Br<sub>4</sub>Li<sub>2</sub>Mg (Cmmm), +0.75% shear, axes [100] and [001] | DFT (r2SCAN) | lowest zone-center optical phonon frequency (negative if imaginary) 67.35 1/cm
AgBiO<sub>2</sub> (R-3m) | DFT-PBEsol (remark: without LO-TO splitting) | highest phonon wavenumber at q = 0 (without LO–TO splitting) 550 1/cm
Zn2SnSeS3 (Cm) | SG4 | heat of formation -0.53 eV per atom
AuPdTi<sub>6</sub> (Pm-3) | DFT-PBEsol | electronic density of states near the Fermi level (within about 0.2 eV) 1.170 states/eV per atom | Voigt–Reuss–Hill shear modulus 61.62 GPa | modulus of elasticity (Hill average) 162.8 GPa | elastic stiffness coefficient c<sub>11</sub> 259.2 GPa | elastic stiffness coefficient c<sub>12</sub> 97.44 GPa | elastic stiffness coefficient c<sub>44</sub> 51.31 GPa